WC gives WTiSi2 in Pmm2 (+2% biaxial strain in the (001) plane, other dimensions held) a DOS within ~0.2 eV of E$_{F}$ of 0.414 states/eV per atom and a ⟨v$_{F}$⟩ of 5.913 10⁵ m/s.

WC predicts that rutile GeO2 in P42/mnm has a calculated bandgap of 1.54 eV. In experiments on it, the band gap is 4.68 eV (rutile).